Calculated properties

1. MgZrN2 [No. 166], Nb_{Zr} center: DD-RSH-CAM (+/0) CTL above the VBM 2.23 eV, (+/0) CTL below the CBM 0.00 eV
2. HfAs2O7 [P21/c], Co on Hf's site: r2SCAN with HSE06 band edges (remark: further charges may be stable) (+/0) CTL above the VBM 1.01 eV, (+/0) CTL below the CBM 5.23 eV, (0/-) CTL above the VBM 2.20 eV, (0/-) CTL below the CBM 4.05 eV, (-/2-) CTL above the VBM 3.72 eV, (-/2-) CTL below the CBM 2.53 eV